Computed values

- ordered SnGe0.5Si1.5N4 in C2, #5, +1.6% biaxial strain in the (001) plane, other dimensions held: DFT (PBE) energy relative to the unstrained structure 8.164 meV per atom, average of the two in-plane principal stresses (tension taken as positive) 6.949 GPa